1. Ba3V2O8 (R-3m): GGA-PBEsol (remark: without LO-TO splitting) top optical phonon 861 cm⁻¹
2. ZrSn2S5Se (P3m1, #156), -0.8% biaxial strain parallel to (0001): PET-OMat-S+D3(BJ) (machine-learned potential) (remark: without LO-TO splitting) top optical phonon 356 cm⁻¹
3. Sc2In2GaN5 (R-3m, #166): MACE-MPA-0 (machine-learned potential) (remark: without LO-TO splitting) top optical phonon 547 cm⁻¹
4. MgZn3S2Se2 (R3m, #160): MACE-MPA-0 (machine-learned potential) (remark: without LO-TO splitting) top optical phonon 333 cm⁻¹